{"formula": "monoclinic WSTe", "sg": "Pm", "case": "sheet, 2 layers", "xc": "r2SCAN+D3(BJ)", "cleavage energy [J/m²]": 0.5}
{"formula": "monoclinic CuAsF5", "sg": "C2/c", "xc": "HSE06+D3", "remark": "not the ground state", "mean spacing of the layers [Å]": 3.940}
{"formula": "monoclinic TiGeO4", "sg": "C2/m", "xc": "PBEsol", "energy of formation [eV per atom]": -2.4}
{"formula": "stannite Cu2CdSiTe4(100) surface", "case": "9.1 Å film", "xc": "LDA", "remark": "doubtful: it includes the strain energy of another functional's geometry", "surface energy [J/m²]": 0.8}